First-principles data

amorphous HfO2 with 6.7 OH per nm², surface Hf atom (bonded to 6 O, and to N of the adsorbate; 3.2 Å below the adsorbate-free surface's top heavy atom) beside intact adsorbed HNMe2, coverage 0.84 per nm²
functional: r2SCAN ΔSCF on r2SCAN+rVV10 geometries
remark: its lab check passed, but had no case like this; one small patch, and a learned potential made the glass; its calibration, in a metal, may not carry over; less sure for a transition metal in a compound
Hf 4f7/2 BE (vs. E_vac of the adsorbate-free surface, one-point calibration to experiment): 20.71 eV

reaction Ru(PhEt)(chd)* → Ru(cyclo[C(CHCH3)CHCHCHCHCH])(chd)* + H* on Ru(0001) precovered with 7.5 O per nm², 1.59 nm² cell, PhEt: ethylbenzene, chd: 1,3-cyclohexadiene
functional: harmonic transition-state theory on RPBE//rev-vdW-DF2
remark: any barrier to entering the layer is left out; may be too fast, as any rise to the separated fragments isn't counted
log10 of the unblocked reaction probability per gas-surface encounter at 300 °C (no blocking by the layer): -18.4